Simulation summary

* Sc₅RhNi₄ in P4/mmm: r2SCAN density 5.894 g/cm³, mean distance to the nearest neighbour 2.735 Å, lattice constant a 3.164 Å, lattice constant c 15.83 Å, mean distance from the Ni site to its 8 nearest neighbours 2.734 Å
* Cu4Cl2IBr in I-4: GFN1-xTB (tight binding) lowest optical phonon at the zone centre (negative if imaginary) 66.08 cm⁻¹